Calculated properties

α-HfSrSe3
functional: HSE06
calculated minimum direct band gap: 1.77 eV
calculated SOC-corrected band gap: 1.56 eV
calculated smallest direct gap including spin–orbit coupling (SOC): 1.56 eV

monoclinic ZnBaB2O5 (space group C2, No. 5)
functional: HSE06
calculated minimum direct band gap: 5.92 eV
calculated SOC-corrected band gap: 5.45 eV

rhombohedral Al2PbSb2O7 (space group R32, No. 155)
functional: HSE06
calculated minimum direct band gap: 4.62 eV
calculated SOC-corrected band gap: 3.70 eV
calculated smallest direct gap including spin–orbit coupling (SOC): 4.20 eV

monoclinic manganese gold bromide (MnAuBr6) (space group C2/m, No. 12)
functional: HSE06
calculated minimum direct band gap: 1.41 eV
calculated SOC-corrected band gap: 1.20 eV